[PBEsol] LaY5Nb2O14 in C2/m (remark: doubtful: it includes the strain energy of another functional's geometry): formation energy = -3.4 eV/atom
[PBEsol] ScHf5 in P-62m, tantalum replacing scandium (Ta_Sc), 1 in every 6 substituted: substitution energy = 0.7 eV
[PBE+D3(BJ)] W4SeS7 in R3m, 2D sheet, 1 monolayer: cleavage energy = 0.6 J/m2
[PW91] Cd2Al5 in I4/mmm, (100) surface, 7.4-Å-thick slab: work function = 3.8 eV
[PBE] zinc-blende AlP: lattice constant a = 5.511 Å; vs experiment: a = 5.451 Å (sphalerite, 298 K)
[PBEsol] Ta6SnGe in Pm-3: lattice constant a = 5.195 Å
[PBE+D3] In2GaAlP4 in Pmm2: calculated band gap = 1.2 eV; vs experiment: Al0.25Ga0.25In0.5P (alloy, F-43m): band gap 2.25 eV (disordered alloy, at direct-indirect crossover composition)
[PET-OMat-S (machine-learned potential)] Nb3CN2 in C2/m, (100) surface, 9.4-Å-thick slab: surface energy = 2.6 J/m2
[SevenNet-l3i5 (machine-learned potential)] Li4AgCuSb2 in R3m (remark: without LO-TO splitting): highest zone-center phonon frequency = 330 cm-1
[PBE] Zr3Si2 in P4/mbm, (100) surface, 3.6 Å film: mean distance to the nearest neighbour = 2.654 Å, distance between the film's outermost nuclei = 2.080 Å, shortest distance between two atoms = 2.449 Å
[PBE] Sc2CSe in R-3m: density of states within about 0.2 eV of the Fermi level = 0.084 states/eV per atom
[PBE+D3(BJ)] Zn2SeTe in P3m1, I substituting for Te, 1 in 9 (remark: doubtful: it includes the strain energy of another functional's geometry): substitution energy = 0.6 eV
[PBE+D3(BJ)] SnSi in Pmma, (100) surface, 6.3 Å slab, dangling bonds saturated with H: electron affinity = 3.4 eV
[PBEsol] Mg3SSe2 in Imm2, copper replacing magnesium (Cu_Mg) (next to 1 S and 3 Se), 1 in every 15 substituted: substitution energy = 3.1 eV
[PBE] LiCuIn4 in I422, (100) surface, 10.1-Å-thick slab: surface energy = 0.5 J/m2
[RPBE] InAl3Sb4 in Pmm2: calculated widest gap near the Fermi level = 0.827 eV, calculated gap between filled and empty levels = 0.827 eV
[PBE] SnGe3Si2N8 in Pm, neutral vacant silicon site (Va_Si) (site 1 of 2), 28-site supercell: mean outward shift of the defect site's first shell of neighbours = 0.010 Å, largest shift of a host atom = 0.326 Å
[r2SCAN] rock-salt YBi, (110) surface, 6.6-Å-thick slab: surface energy = 1.1 J/m2
[r2SCAN+rVV10] GeBi2Te4 in R3m, sheet, 1 layer: formation energy = -0.1 eV/atom
[PBEsol] NbN in P-3m1, carbon replacing nitrogen (C_N), 1 in every 18 substituted: density of states within about 0.4 eV of the Fermi level = 0.318 states/eV per atom
[PBEsol] ZnTe in F-43m, (110) surface, 4.3-Å-thick slab: calculated band gap = 2.3 eV; vs experiment: bulk ZnTe (cubic, F-43m): band gap 2.26 eV (300 K)
[PBEsol] MgZnTe2 in P3m1: volume = 31 Å³/atom
[PBEsol] HfTiO4 in P-421m, (001) surface, 12.3-Å-thick slab: ionization energy = 5.4 eV
[PBEsol] MgZn2Si2GeP6 in Cm: energy of mixing from Mg3Si2GeP6 and Zn3Si2GeP6 in the P31m structure = 4.869 meV/atom